We ran HSE06 on CaAl4As4Se (R3m, #160) and found that its formation energy per atom is -0.81 eV atom⁻¹. We ran r²SCAN on Mg3Hg4S5Se2 (R3m) and found that its formation energy per atom is -0.79 eV atom⁻¹. When BaTe3 (barium tritelluride) (Cmcm, #63) is calculated with r²SCAN, the formation energy per atom is -0.99 eV atom⁻¹. When CdAlSbSe (R3m, #160) is calculated with MACE-MPA-0+D3(BJ) (machine-learned potential), the formation energy per atom is -0.36 eV atom⁻¹.